Compound & Case & Functional & Remark & Fermi level, counted upwards from the conduction band minimum, at which the ion takes two electrons and parts into a neutral O vacancy and a distant ion (charge +1) [eV] \\
\hline
F on O's site in amorphous InGaZnO4 & at an O site originally bonded to Ga at 1.93 Å, Zn at 1.95 Å, Ga at 1.97 Å & HISS & a learned potential made the glass; not checked against measurements; one site in one model & 0.53 \\
Cl on O's site in amorphous In-Ga-Zn oxide (In:Ga:Zn = 1:3:6) & at an O site originally bonded to Ga at 1.83 Å, Zn at 1.94 Å, Zn at 1.94 Å, Zn at 2.40 Å & HISS & a learned potential made the glass; not checked against measurements; one site in one model & -0.26 \\
chlorine substituting for oxygen in amorphous indium gallium zinc oxide (In:Ga:Zn = 3:2:1) & at an O site with original Ga–O bonds of 1.88 and 1.89 Å and In–O bonds of 2.25 and 2.29 Å & DFT (r2SCAN) & a learned potential made the glass; not checked against measurements; one site in one model; includes a lasting rearrangement of the glass & 0.82 \\